At the r2SCAN+rVV10 level, Ir self-diffusion along the coincidence interface of Ir(111) with two sheets of graphene (matched at 13:16 surface cells, rotated by 13.9°, graphene strained by -0.5% and -0.5%) (remark: the same calculation in r2SCAN missed its lab check; an idealized interface) shows a [-101] diffusion activation energy, migration plus any defect formation of 2.00 eV, a [1-21] diffusion activation energy, migration plus any defect formation of 2.00 eV and a change in diffusion activation energy from bulk to boundary (direction of lowest activation energy) of -2.61 eV.